{"formula": "(2×1)-reconstructed Si0.5Ge0.5(100) with each dimer atom capped by one H", "case": "reaction SiH3Me → SiH2Me* + H* (opening one of the surface's Si-Ge bonds; SiH3Me = methylsilane), A = 1.22 nm², P = 10 Pa", "xc": "transition-state theory on optB88-vdW//r2SCAN+rVV10", "remark": "r2SCAN+rVV10 missed its lab check on sticking probabilities; one random arrangement of the alloy; with estimated vibrations", "log10 of the site-normalized net reaction rate in s⁻¹ at 150 °C, with competing channels neglected": -16.0, "log10 of the site-normalized net reaction rate in s⁻¹ at 250 °C, with competing channels neglected": -12.6, "log10 of the site-normalized net reaction rate in s⁻¹ at 350 °C, with competing channels neglected": -10.2, "log10 of the site-normalized net reaction rate in s⁻¹ at 450 °C, with competing channels neglected": -8.8}
{"formula": "bond-breaking step that turns adsorbed CH3NH2 into adsorbed CH3NH plus hydrogen adatom on Al/Rh-terminated RhAl(110)", "xc": "rev-vdW-DF2", "remark": "not checked against measurements", "reaction energy relative to isolated adsorbed species, without coadsorbate interactions [eV]": -0.06}
{"formula": "single V adatom on freestanding monolayer graphene with a divacancy edged by 4 alternating N and O dopants", "case": "at the energy maximum along the penetration reaction coordinate", "xc": "r2SCAN+rVV10", "perpendicular distance from the mid-plane of the sheet [angstrom]": 0.00, "Bader charge of V [e]": 1.36, "atomic moment of vanadium by Hirshfeld analysis [μ_B]": 2.73, "net magnetic moment (spin) [μ_B]": 3, "closest V–N distance [angstrom]": 1.93, "closest V–O distance [angstrom]": 1.97}
{"formula": "rutile-type TiO2 with 1 Al and 1 Ta substituted on the Ti sublattice per 8-formula-unit cell", "case": "lowest-energy configuration found, (110) film under 0% biaxial strain, space group Cm, ideal rutile axes with a ≤ b", "xc": "DFT-PBEsol", "remark": "the same calculation in r2SCAN+rVV10 missed its lab check; for one orientation of the dopants; the cell is polar, so this may be a frozen ferroelectric's response; r2SCAN+rVV10 missed a lab check of how strain shifts anatase's soft mode; undoped rutile TiO2 comes out much too soft", "polar soft-mode frequency ω_SM along a [cm⁻¹]": 80, "polar soft-mode frequency ω_SM along b [cm⁻¹]": 80, "soft TO mode frequency for E ∥ c [cm⁻¹]": 111, "relative contribution of the soft mode to the lattice dielectric constant along a": 0.13, "fractional soft-mode contribution to ε_ion along b": 0.13, "soft-mode share of the c-axis lattice permittivity": 0.17}
{"formula": "reaction Ir(cod)* → Ir(cyclo[CCH2CH2CHCHCH2CH2CH])* + H* on Ir(111)", "case": "cod: 1,5-cyclooctadiene", "xc": "harmonic transition-state theory on optB88-vdW//rev-vdW-DF2", "remark": "the same calculation in rev-vdW-DF2 missed its lab check on barriers", "log10 of the rate constant of the forward reaction in s⁻¹ at 200 °C": 4.6, "log10 of the rate constant of the forward reaction in s⁻¹ at 300 °C": 5.8, "log10 of the rate constant of the forward reaction in s⁻¹ at 400 °C": 6.7, "lg(k_rev/s⁻¹) at 300 °C, site-normalised, unit coverages": 5.2}
{"formula": "gaseous TaMe2⁻", "case": "triplet, anion of: dimethyltantalum", "xc": "r2SCAN-D4//ωB97X-D3(BJ)", "remark": "a ground state's spin is unsure", "electronic energy difference E(quintet) − E(triplet) [eV]": 0.11}
{"formula": "gaseous Ga2(C4H10N2O2)(Me)4 (C4H10N2O2 has SMILES CN([O-])CCN(C)[O-])", "case": "from the crystal with space group Pbcn, 4 formula units per primitive cell", "xc": "rev-vdW-DF2", "dipole moment μ [D]": 3.91, "mean Ga–O bond distance [angstrom]": 1.932, "mean Ga–C bond distance [angstrom]": 1.973, "mean Ga–N bond distance [angstrom]": 2.103}
{"formula": "interstitial fluorine in amorphous indium gallium zinc oxide (In:Ga:Zn = 1:1:4)", "case": "fluoride site at q = -1, F–Zn bond lengths 1.96 and 2.03 Å, Fermi level at the CBM, referenced to ½F2", "xc": "HISS", "remark": "a learned potential made the glass; not checked against measurements; one site in one model", "formation energy in charge state -1 [eV]": -3.69}
{"formula": "Ti3AlC(001)/m-HfO2(001)/Ti3AlC(001) MIM structure", "case": "O atom (bonded to 3 Hf at 2.05 to 2.19 Å and 1 La at 2.55 Å; bonded to the added La; 4.2 Å into the monoclinic HfO2(001) from the electrode's outer plane) at La on Hf's site (2.8 Å into the monoclinic HfO2(001) from the electrode's outer plane) in a stack", "xc": "r2SCAN ΔSCF", "remark": "atoms' shifts narrowly missed their lab check; one small model of the interface; the stack's own moments are left out; the shift's zero is unsure by a few tenths of an eV", "O 1s core-level binding-energy shift ΔE_B from the mean peak position 3 to 5.5 Å from the metal in monoclinic HfO2(001) with the defect absent [eV]": -0.09}
{"formula": "thin melt-quenched Al2O3 film on fcc Al(111)", "case": "50×10¹⁸ atoms/m² layer, arithmetic mean of 2 samples, lateral supercell area 111 Å²", "xc": "DFT (r2SCAN)", "remark": "not checked against measurements; a learned potential made the layer", "k∥-conserving fraction of electron reflection": 0.21, "fraction of electrons reflected into a different band": 0.12}
{"formula": "Langmuir–Hinshelwood step cyclo[C(CHC)CHCHCHCH](a) + O(a) → cyclo[C(CHC)CCHCHCH](a) + OH(a) over Ru(0001)", "xc": "harmonic transition-state theory on rev-vdW-DF2", "remark": "this method missed its lab check on barriers", "log10 of the forward reaction rate per site in s⁻¹ at unit coverages and 200 °C": -6.4, "log10 of the forward reaction rate per site in s⁻¹ at unit coverages and 300 °C": -3.1, "log10 of the forward reaction rate per site in s⁻¹ at unit coverages and 400 °C": -0.7, "lg(k_rev/s⁻¹) at 300 °C, site-normalised, unit coverages": 7.7}
{"formula": "Σ65 (11 3 0)[001] symmetric tilt grain boundary in bcc Ta", "xc": "DFT-PBEsol", "remark": "not checked against measurements", "ideal work of separation [J m⁻²]": 4.15}
{"formula": "amorphous SiO2 with 4.1 OH per 100 Å² of surface", "case": "reaction O-[C3H9Si]* + Ru(EtCp)2 → O-Ru(EtCp)* + [C3H9Si]EtCp (Ru(EtCp)2 = bis(ethylcyclopentadienyl)ruthenium) at a full inhibitor layer of hexamethyldisilazane (bound by SiMe3(NHSiMe3) + H* → SiC3H9* + SiC3H11N; 2.8 per nm²), less one molecule per cell,, 1.45 nm² supercell", "xc": "rev-vdW-DF2//r2SCAN+rVV10", "remark": "not checked against measurements; a higher saddle may lie on the way; from a constrained structure, not a true saddle; one patch of a glass that a learned potential made; the slab has a lower form", "transition-state energy relative to the separated reactants [eV]": 3.14, "reaction barrier from the adsorbed state [eV]": 3.80}
{"formula": "clean (110)-oriented RuAl surface", "case": "O atom (bonded to C) of intact adsorbed CO, adsorbed at a surface density of 1.00 × 10¹⁴ per cm²", "xc": "r2SCAN+rVV10", "d_O-C [angstrom]": 1.15, "z − z(top heavy atom of the adsorbate-free surface) [angstrom]": 3.2}
{"formula": "gaseous GaH(NMe2)", "case": "name: (dimethylamido)hydridogallium", "xc": "PBE0-D3(BJ)//ωB97X-D3(BJ)", "remark": "not checked against measurements", "vertical IP [eV]": 7.75, "adiabatic ionization potential [eV]": 6.58, "vertical electron affinity [eV]": 0.75, "adiabatic electron affinity (AEA) [eV]": 1.26, "anion vertical electron detachment energy (VEDE) [eV]": 1.58}
{"formula": "a single Mg adatom on bare MgO(100)", "xc": "HSE06+D3(BJ)//r2SCAN+rVV10", "remark": "the same calculation in r2SCAN+rVV10 missed its lab check on metal adatoms", "E_ad, free-atom reference (negative for exothermic adsorption) [eV]": -0.620}